Simulation summary

| Formula | Symmetry | System | Method | Result |
|---|---|---|---|---|
| rhombohedral CdZnSn₂O₆ | R3 | -0.5% uniaxial strain along [11-20] | PET-OMAD-S (machine-learned potential) | strain energy Es 0.157 meV atom⁻¹; σ (uniaxial, tension positive) -0.825 GPa |
| trigonal In₃GaSe₃S | P3m1 | +2.4% biaxial strain in the (0001) plane | PET-OMAD-S+D3(BJ) (machine-learned potential) | strain energy Es 8.002 meV atom⁻¹; mean biaxial stress (tension positive) 2.007 GPa |
| orthorhombic ordered Si₀.₅Sn₀.₅ | Pmma | -1.2% biaxial strain in the (100) plane | PET-MAD-S 1.6 (machine-learned potential) | strain energy Es 2.787 meV atom⁻¹; mean biaxial stress (tension positive) -1.383 GPa |
| orthorhombic LiFe₂ZnAs₂ | Pmma | +1% biaxial strain in the (001) plane | PET-OMAD-S (machine-learned potential) | strain energy Es 1.513 meV atom⁻¹; mean biaxial stress (tension positive) 1.735 GPa |
| MgZnSi2O6 | C2/c | +0.75% shear strain between [100] and [010] | rigid-ion Morse (force field) | strain energy Es 0.092 meV atom⁻¹; τ 0.364 GPa |
| cubic potassium metatantalate (KTaO₃) | Pm3̄m | +2% biaxial strain in the (001) plane, other dimensions held | PBE | strain energy Es 14.33 meV atom⁻¹; mean biaxial stress (tension positive) 8.665 GPa |
| orthorhombic Ba₂ZrTiO₆ | Pmm2 | -1% biaxial strain in the (001) plane | PBEsol | strain energy Es 3.179 meV atom⁻¹; mean biaxial stress (tension positive) -3.509 GPa |
| hexagonal elemental thallium (Tl) | P6₃/mmc | -0.5% biaxial strain in the (0001) plane | PET-OMAD-S (machine-learned potential) | strain energy Es 0.206 meV atom⁻¹; mean biaxial stress (tension positive) -0.235 GPa |
| CdHgZnS3 | P3m1 | +4.5% shear strain between [1-100] and [11-20] | Stillinger-Weber (force field) | strain energy Es 5.427 meV atom⁻¹; τ 1.667 GPa |
| ZrTiSe4 | P2/m | -2.4% biaxial strain in the (100) plane | PBE+D3(BJ) | strain energy Es 11.16 meV atom⁻¹; mean biaxial stress (tension positive) -3.324 GPa |
| tetragonal ordered Cd₀.₅Zn₀.₅O | P4̄m2 | -0.75% uniaxial strain along [100] | PBE | strain energy Es 0.221 meV atom⁻¹; σ (uniaxial, tension positive) -0.610 GPa |
| trigonal ZnAl₂SnO₆ | P3̄m1 | +2% biaxial strain in the (0001) plane | SevenNet-l3i5+D3(BJ) (machine-learned potential) | strain energy Es 7.325 meV atom⁻¹; mean biaxial stress (tension positive) 4.993 GPa |
| VSnS2Se2 | - | sheet, -0.75% uniaxial strain in its plane, at right angles to a shortest lattice vector | MACE-MPA-0 (machine-learned potential) | strain energy Es 0.331 meV atom⁻¹; σ2D (uniaxial, tensile positive) -0.372 N/m |
| monoclinic Ta₂NbVO₁₀ | Pm | +2% biaxial strain in the (100) plane | PET-OMat-S (machine-learned potential) | strain energy Es 13.47 meV atom⁻¹; mean biaxial stress (tension positive) 7.617 GPa |
| trigonal TiSn₂S₃Se₃ | P3m1 | +0.8% biaxial strain in the (0001) plane | PET-OMat-S+D3(BJ) (machine-learned potential) | strain energy Es 1.252 meV atom⁻¹; mean biaxial stress (tension positive) 1.131 GPa |
| tetragonal Co₂HfSi₂ | I4/mmm | -1.6% biaxial strain in the (001) plane | MACE-MPA-0 (machine-learned potential) | strain energy Es 5.705 meV atom⁻¹; mean biaxial stress (tension positive) -4.343 GPa |